[GGA-PBE] LiNaNbO6Ta (R3) (remark: doubtful): conduction-band effective mass = 1.16 m_e
[LDA] Sn2SeTe, sheet (remark: doubtful): conduction-band effective mass = 0.11 m_e
[GGA-PBEsol] Cd3SSe2 (Cm), -1.5% uniaxial deformation along [001]: conduction-band effective mass = 0.07 m_e
[LDA] AlHO2 (Cmc21), (010) in-plane biaxial strain of +1.6%, no out-of-plane cell relaxation: conduction-band effective mass = 0.42 m_e